Compound & System & Functional & Remark & Substitutional energy of Ge at the Ti site (μ_Ge and μ_Ti from the pure solids) [eV] & seg. energy (ref. like site at depth 5.1 Å, negative favors this site) [eV] \\
\hline
substitutional Ge at the Ti site 3.1 Å below the Si/Ti-terminated TiSi(210) surface & axes labelled so that b < c < a, relaxed Ge sits off its lattice site & rev-vdW-DF2 & this method missed its lab check on pure metals & 3.37 & -0.69 \\